Computed values

| Compound | System | Method | Remark | Result |
|---|---|---|---|---|
| Be-substituted InSb (F-43m, 6.25% Be occupancy on the In site, 9.0×10²⁰ cm⁻³) | neutral dopants in a periodic supercell, lattice constants fixed at the undoped r2SCAN+rVV10 values, without SOC | r2SCAN | the same calculation in HSE06 missed its lab check | band-filling shift of the absorption edge for as many holes in the rigid bands of the dopant-free host 0.615 eV; rigid-band optical mass of the undoped host at the same hole density 0.400 m0; unscreened plasma energy of the undoped host in the rigid-band approximation at the same hole concentration 1.76 eV |
| Li-substituted ZnTe (F-43m, 3.12% Li occupancy on the Zn site, 5.6×10²⁰ cm⁻³) | neutral dopants in a periodic supercell, lattice constants fixed at the undoped r2SCAN+rVV10 values, without SOC | r2SCAN | the same calculation in HSE06 missed its lab check | energy upshift ΔE of the fundamental absorption edge 0.310 eV; optical effective mass of holes m*_opt 0.538 m0; intraband plasma frequency 1.19 eV |